Crystal; Case; Method; Remark; Result
otherwise H-covered Si(111); "band of the Si-Si stretch of SiH2 bonded to two Si (mixed with the Si-Si stretch of SiH3 bonded to Si; one mode per cell) at the reacting site after the step Si2H6(g) → Si2H5* + H* (at two neighbouring top atoms (bare Si and bare Si)), 1.2 nm² cell"; rev-vdW-DF2; the product may have lower forms; mean length of the stretching bonds 2.359 Å
the reaction SiF3CH3* → CH3* + SiF3* on Ni/Si-terminated NiSi(010) (axes b < a < c); -; RPBE//rev-vdW-DF2; only an estimate, as no saddle converged; energy of the transition state relative to the gas-phase reactant 1.62 eV
an N dangling bond (backed by three Ga) with added F near the interface of Al2O3 on Al0.25Ga0.75N(0001); 1.2 Å into the Al0.25Ga0.75N from interface 2, the N face, (000-1), of Al0.25Ga0.75N against Al2O3; HISS; "one site in one model; the site was built around H, so may be tight; a lower structure may be missing; the passivant doesn't stay bonded at the defect; the defect moves or rebonds away from this site; its depth differs with its charge; not checked against measurements"; "passivation reaction energy (negative if exothermic) exchanging atoms with F2 molecules (Fermi level at mid-gap of Al0.25Ga0.75N) -2.46 eV; passivation reaction energy (negative if exothermic) from HF, releasing 1/2 H2 (Fermi level at mid-gap of Al0.25Ga0.75N) 0.58 eV"
interstitial O atom in the vicinity of the a-Al2O3/a-InGaZnO4 interface; 6.0 Å into the amorphous InGaZnO4 from interface 2, bonded to 2 O at charge +2, bonded to 1 Ga + 3 In + 1 Zn at charge -2, Fermi level at the VBM of amorphous InGaZnO4, against O2 molecules; DFT (r2SCAN); "one site in one model; not checked against measurements"; formation energy (charge -1) 2.09 eV